DFT results

| crystal | space group | functional | remark | enthalpy of formation [eV/atom] |
|---|---|---|---|---|
| BiSnNi | R-3m, #166 | r²SCAN-L | doubtful: it includes the strain energy of another functional's geometry | -0.04 |